Calculated properties

The (011̄5) face of α-GeTe was studied in r2SCAN+rVV10, where its electron affinity Eea calculated with a semilocal XC functional equals 4.10 eV and its E_vac − E_VBM (semilocal DFT) equals 4.65 eV. Measurements on GeTe (R3m) find an electron affinity of 4.2 eV (2e+20 carriers per cm³, from Al-Al2O3-GeTe junction, tunnelling).

Within r2SCAN+rVV10, spinel CdY₂S₄ is found to have a ΔHf of -2.0 eV atom⁻¹.

Within r2SCAN meta-GGA, the (21-30) surface of HfTi2 (P6/mmm) is found to have a specific surface energy of 2.2 J/m^2.

monoclinic LuNaO₂ (#15) was studied in HSE06 hybrid DFT, where its calculated lowest direct bandgap equals 5.62 eV.

The point defect Hᵢ in orthorhombic Ni₃Sc (#59) was studied in r2SCAN meta-GGA, where its H–host binding energy for a single guest atom equals 0.51 eV, its relaxation volume of one H interstitial equals 1.7 Å3 and its change in total magnetization of the cell upon insertion of one H atom equals 0.24 μB.

Within r2SCAN meta-GGA, monoclinic Pt₃Pd₄Ni₂V (#6) is found to have a calculated density of 13.90 g/cm3, a formation energy with respect to competing phases of 47 meV per atom, a cohesive energy Ec of 4.93 eV atom⁻¹ and a N(EF) of 0.88 per eV per atom.

trigonal Ru₄ThSr (#164) was studied in GGA-PBE, where its ΔHf equals 0.0 eV atom⁻¹.

Within r2SCAN meta-GGA, the (111) surface of ScPt2Al (Fm-3m) is found to have a specific surface energy of 1.5 J/m^2.

The (001) face of tetragonal Ru₂Mo₄Ba₃P₆ (#139) was studied in GGA-PBE, where its E_vac − EF equals 1.3 eV.

Within r2SCAN meta-GGA, tetragonal Al₂Re (#139) is found to have a calculated density of 9.27 g/cm3, a formation energy with respect to competing phases of 74 meV per atom, a cohesive energy Ec of 5.16 eV atom⁻¹ and a N(EF) of 0.44 per eV per atom.

Within BEEF-vdW, La3Ni4Si4 (I4/mmm) (compare: mixture) is found to have an E_f (BEEF-vdW) of -0.709 eV atom⁻¹, a BEEF-vdW ensemble standard deviation of the formation energy of 0.089 eV atom⁻¹, a spread in the energy relative to the mixture of competing phases of 32 meV per atom and an ensemble probability of stability against decomposition into its competing phases of 25 %.

rhombohedral ordered Na₀.₅Li₀.₅Cl (#166) was studied in r2SCAN meta-GGA, where its r2SCAN electronic dielectric constant equals 2.60.